Simulation summary

solution-phase oxidation of the Ge-Ge linkage of GeH(SiH3)2-GeH3 (a molecular cluster representing SiGe) by CH3C(O)OOH in water (one-step oxidation pathway at c_etchant = 1 M, model with 3 additional explicit H₂O) was studied in r2SCAN-D4/SMD//B3LYP-D4 (remark: this method missed its lab check; B3LYP-D4 and ωB97M-V disagree, so the saddle may be misplaced; ωB97M-V's barriers for Ge and SiGe are far above those from measured etch rates), where its log10 k (Eyring, per bond, k in s⁻¹, 25 °C, 1 M etchant) equals -3.7.
Si nitride Si-N scission by H3PO4 (SiF3-N(SiH3)2 cluster, aqueous phase) (2 additional explicit water molecules, 1 M etchant, associative mechanism) was studied in r2SCAN-D4/SMD//B3LYP-D4 (remark: this method missed its lab check; the change with temperature is unreliable; ωB97M-V's Si-N barriers are far below those from measured etch rates), where its log10 k (Eyring, per bond, k in s⁻¹, 80 °C, 1 M etchant) equals 5.4 and its log10 k (Eyring, per bond, k in s⁻¹, 160 °C, 1 M etchant) equals 5.2.
the reaction of H3O⁺(aq) with the SnO2 model cluster Sn(OH)2F-OSn(OH)3 that hydrolyzes the Sn–O bond (3 additional explicit water molecules, 1 M etchant, hydrolysis) was studied in LC-ωPBE-D3(BJ)/SMD//B3LYP-D4 (remark: this method missed its lab check; the change with temperature is unreliable; the metal has fewer neighbors than in many solids, so may react far more easily than its film; the metal may hold too few waters; ωB97M-V's barriers on metals are below measured ones; forms with a further bridge, which can be much lower, were left out), where its log10 k (Eyring, per bond, k in s⁻¹, 80 °C, 1 M etchant) equals 5.1 and its log10 k (Eyring, per bond, k in s⁻¹, 160 °C, 1 M etchant) equals 6.4.
the aqueous AlCl2(H2O)-NH2 + HCl reaction (Al–N cleavage, AlN cluster model) (pathway with the new ligand coordinating to the metal first, 3 additional explicit waters, preformed etchant complex at 1 mol/L) was studied in DLPNO-CCSD(T)/CBS//B3LYP-D4 plus ωB97M-V/SMD solvation (remark: this method missed its lab check; the change with temperature is unreliable; the metal has fewer neighbors than in many solids, so may react far more easily than its film; the metal may hold too few waters; ωB97M-V's barriers on metals are below measured ones), where its log10 k (Eyring, per bond, k in s⁻¹, 80 °C, 1 M preassociated etchant) equals 0.5.
B–O bond scission by H3PO4(aq) in the B(OH)2-OSi(OH)3 cluster model of borosilicate glass (4 additional explicit water molecules, 1 M etchant, associative mechanism) was studied in r2SCAN-D4/SMD//B3LYP-D4 (remark: this method missed its lab check; the change with temperature is unreliable), where its log10 k (Eyring, per bond, k in s⁻¹, 80 °C, 1 M etchant) equals 4.2 and its log10 k (Eyring, per bond, k in s⁻¹, 160 °C, 1 M etchant) equals 3.8.
the rupture of the Si–N bond of Si(NHSiH3)(NH2)2-NHSiH3 (a molecular model of silicon nitride) by the OH⁻ anion together with the N(CH3)4⁺ cation in water (associative route in 1 M pre-associated etchant with 3 extra explicit solvent waters) was studied in LC-ωPBE-D3(BJ)/SMD//B3LYP-D4 (remark: this method missed its lab check; the change with temperature is unreliable; ωB97M-V's Si-N barriers are far below those from measured etch rates), where its log10 k (Eyring, per bond, k in s⁻¹, 80 °C, 1 M preassociated etchant) equals 3.3.
the aqueous oxidation of the Si-B bond of SiH2(OH)-BH3⁻ (a cluster model of boron-doped silicon) by H2O2 with F⁻ (3 further explicit waters, etchant at 1 mol/L, its parts already together, one-step oxidation) was studied in PBE0-D3(BJ)/SMD//B3LYP-D4 (remark: this method missed its lab check; the change with temperature is unreliable; continuum solvation is poor at so high a charge), where its log10 k (Eyring, per bond, k in s⁻¹, 80 °C, 1 M preassociated etchant) equals -7.1.
Within LC-ωPBE-D3(BJ)/SMD//B3LYP-D4, the aqueous cleavage of the Si-O bond of Si(C2H5)(CH3)2-OSiH3 (a cluster model of a silylated oxide or low-k film) by HF with H3O⁺ (3 further explicit waters, etchant at 1 mol/L, its parts already together, direct path with no adduct) (remark: this method missed its lab check; the change with temperature is unreliable) is found to have a log10 k (Eyring, per bond, k in s⁻¹, 80 °C, 1 M preassociated etchant) of -1.1.
the aqueous cleavage of the Si-O bond of SiF3-OAl(OH)3⁻ (a cluster model of a silicate of Al) by F⁻ (3 additional explicit water molecules, 1 M etchant, associative mechanism) was studied in LC-ωPBE-D3(BJ)/SMD//B3LYP-D4 (remark: this method missed its lab check; the change with temperature is unreliable; continuum solvation is poor at so high a charge; the metal has fewer neighbors than in many solids, so may react far more easily than its film; the metal may hold too few waters; forms with a further bridge, which can be much lower, were left out), where its log10 k (Eyring, per bond, k in s⁻¹, 80 °C, 1 M etchant) equals 3.4.
Within LC-ωPBE-D3(BJ)/SMD//B3LYP-D4, the aqueous cleavage of the In-N bond of InCl2(H2O)-NHIn(OH)2(H2O) (a cluster model of InN) by HCl (3 further explicit waters, etchant at 1 mol/L, its parts already together, a path on which the metal first binds the new group) (remark: this method missed its lab check; the change with temperature is unreliable; the metal has fewer neighbors than in many solids, so may react far more easily than its film; the metal may hold too few waters; ωB97M-V's barriers on metals are below measured ones; forms with a further bridge, which can be much lower, were left out) is found to have a log10 k (Eyring, per bond, k in s⁻¹, 80 °C, 1 M preassociated etchant) of 2.8.
Within LC-ωPBE-D3(BJ)/SMD//B3LYP-D4, the aqueous Al(OH)2(H2O)-NHAl(OH)2(H2O) + NH3 reaction (Al–N cleavage, AlN cluster model) (3 additional explicit water molecules, 1 M etchant, pathway in which the metal first binds the incoming group) (remark: this method missed its lab check; the change with temperature is unreliable; the metal has fewer neighbors than in many solids, so may react far more easily than its film; the metal may hold too few waters; ωB97M-V's barriers on metals are below measured ones; forms with a further bridge, which can be much lower, were left out) is found to have a log10 k (Eyring, per bond, k in s⁻¹, 80 °C, 1 M etchant) of 3.1.
the aqueous GeH2(OH)-SeGeH3 + HCl reaction (Ge–Se cleavage, GeSe cluster model) (associative route in 1 M pre-associated etchant with 3 extra explicit solvent waters) was studied in r2SCAN-D4/SMD//B3LYP-D4 (remark: this method missed its lab check; the change with temperature is unreliable), where its log10 k (Eyring, per bond, k in s⁻¹, 80 °C, 1 M preassociated etchant) equals 2.7.
the aqueous cleavage of the Ti-N bond of Ti(OOH)(OH)2-NHTi(OH)3 (a cluster model of titanium nitride in peroxide) by OH⁻ (3 further explicit waters, etchant at 1 mol/L, hydrolysis) was studied in PBE0-D3(BJ)/SMD//B3LYP-D4 (remark: this method missed its lab check; the change with temperature is unreliable; the metal has fewer neighbors than in many solids, so may react far more easily than its film; the metal may hold too few waters; ωB97M-V's barriers on metals are below measured ones; forms with a further bridge, which can be much lower, were left out), where its log10 k (Eyring, per bond, k in s⁻¹, 80 °C, 1 M etchant) equals 11.0.
aqueous Ge–Ge hydrolysis of the germanium model cluster GeH2(GeH3)–GeH3 (direct reaction in pure water with 2 more waters included explicitly, no intermediate adduct) was studied in ωB97M-V/C-PCM//B3LYP-D4 (remark: this method missed its lab check; the change with temperature is unreliable; ωB97M-V's barriers for Ge and SiGe are far above those from measured etch rates), where its common logarithm of the transition-state theory (TST) rate per bond per second in pure water at 80 °C equals -17.1 and its common logarithm of the transition-state theory (TST) rate per bond per second in pure water at 160 °C equals -13.0.
the rupture of the Si–N linkage of Si(NHSiH3)2(NH2)-NHSiH3, a molecular model of silicon nitride, by F⁻ together with NH4⁺ in aqueous medium (associative route in 1 M pre-associated etchant with 3 extra explicit solvent waters) was studied in r2SCAN-D4/SMD//B3LYP-D4 (remark: this method missed its lab check; the change with temperature is unreliable; probably overstates the barrier, as another protonated group would leave first; ωB97M-V's Si-N barriers are far below those from measured etch rates), where its log10 k (Eyring, per bond, k in s⁻¹, 80 °C, 1 M preassociated etchant) equals 4.2.
the aqueous F⁻ etching step breaking the Si-O bond of Si(OH)3-OSi(CH3)3 (silylated oxide or low-k film cluster model) (3 additional explicit water molecules, 1 M etchant, associative mechanism) was studied in ωB97M-V/C-PCM//B3LYP-D4 (remark: this method missed its lab check; the change with temperature is unreliable), where its log10 k (Eyring, per bond, k in s⁻¹, 80 °C, 1 M etchant) equals 0.5.
the aqueous cleavage of the Si-N bond of Si(NH2)F2-N(SiH3)2 (a cluster model of silicon nitride) by H2F3⁻ (3 further explicit waters, etchant at 1 mol/L, associative path) was studied in r2SCAN-D4/SMD//B3LYP-D4 (remark: this method missed its lab check; the change with temperature is unreliable; ωB97M-V's Si-N barriers are far below those from measured etch rates), where its log10 k (Eyring, per bond, k in s⁻¹, 80 °C, 1 M etchant) equals 7.5.
hydrolysis of the Si–O bond in the SiO2 cluster model Si(OSiH3)(OH)2-OSiH3 by H2O in aqueous solution (no further explicit waters, etchant at 1 mol/L, associative path) was studied in LC-ωPBE-D3(BJ)/SMD//B3LYP-D4 (remark: this method missed its lab check; the change with temperature is unreliable), where its common logarithm of the transition-state theory (TST) rate per bond per second in pure water at 80 °C equals -9.4 and its common logarithm of the transition-state theory (TST) rate per bond per second in pure water at 160 °C equals -6.3.
aqueous-phase OH⁻ attack cleaving the B–O linkage of a B(OH)2-OSi(OH)3 cluster representing borosilicate glass (2 additional explicit water molecules, 1 M etchant, associative mechanism) was studied in DLPNO-CCSD(T)/CBS//B3LYP-D4 plus ωB97M-V/SMD solvation (remark: this method missed its lab check; the change with temperature is unreliable), where its log10 k (Eyring, per bond, k in s⁻¹, 80 °C, 1 M etchant) equals 5.0.
the aqueous cleavage of the Si-H bond of SiH(CH3)2-H (a cluster model of hydrogen-rich SiC or SiCO) by HF (3 more waters included explicitly, 1 mol dm⁻³ etchant, proceeds directly with no adduct) was studied in LC-ωPBE-D3(BJ)/SMD//B3LYP-D4 (remark: this method missed its lab check; the change with temperature is unreliable), where its log10 k (Eyring, per bond, k in s⁻¹, 80 °C, 1 M etchant) equals -4.5.
the aqueous-phase Si–N bond cleavage of Si(SiH3)2(NH2)–NHSiH3 (Si-rich nitride cluster) by HF2⁻ ion (3 additional explicit water molecules, 1 M etchant, associative mechanism) was studied in ωB97M-V/C-PCM//B3LYP-D4 (remark: this method missed its lab check; the change with temperature is unreliable; probably overstates the barrier, as another protonated group would leave first; ωB97M-V's Si-N barriers are far below those from measured etch rates), where its log10 k (Eyring, per bond, k in s⁻¹, 80 °C, 1 M etchant) equals 4.7.
the aqueous Ge(OH)3-OGe(OH)3 + H3PO4 reaction (Ge–O cleavage, GeO2 cluster model) (4 additional explicit water molecules, 1 M etchant, associative mechanism) was studied in ωB97M-V/C-PCM//B3LYP-D4 (remark: this method missed its lab check; the change with temperature is unreliable), where its log10 k (Eyring, per bond, k in s⁻¹, 80 °C, 1 M etchant) equals 4.6 and its log10 k (Eyring, per bond, k in s⁻¹, 160 °C, 1 M etchant) equals 3.7.
F⁻-induced Ge–O bond scission in the GeO model cluster Ge(OH)-OGeOH in water (3 additional explicit water molecules, 1 M etchant, associative mechanism) was studied in r2SCAN-D4/SMD//B3LYP-D4 (remark: this method missed its lab check; the change with temperature is unreliable; counts from a minimum that may not be reached), where its log10 k (Eyring, per bond, k in s⁻¹, 80 °C, 1 M etchant) equals 3.1.
the aqueous cleavage of the Si-O bond of SiF3-OSi(OH)3 (a cluster model of SiO2) by F⁻ (1 further explicit water, etchant at 1 mol/L, associative path) was studied in LC-ωPBE-D3(BJ)/SMD//B3LYP-D4 (remark: this method missed its lab check; the change with temperature is unreliable; with so few waters the barrier may be far off), where its log10 k (Eyring, per bond, k in s⁻¹, 80 °C, 1 M etchant) equals 2.5.